Computed values

compound & symmetry & theory & remark & ΔH_mix relative to Y2ZnSnN4 (Pm) and Y2ZnSiN4 (Pm) [meV per atom] \\
\hline
N8 Si1 Sn1 Y4 Zn2 & Cm, No. 8 & r2SCAN & doubtful: it includes the strain energy of another functional's geometry & -7.478 \\